{"formula": "BCl3 adsorbed on bare Cu(111)", "case": "coverage 1.14 per nm², intact", "xc": "r2SCAN+rVV10", "shortest adsorbate–surface Cl–Cu distance [Å]": 2.45, "shortest adsorbate–surface B–Cu distance [Å]": 2.31, "maximum adsorption-induced B–Cl bond length change [Å]": 0.129}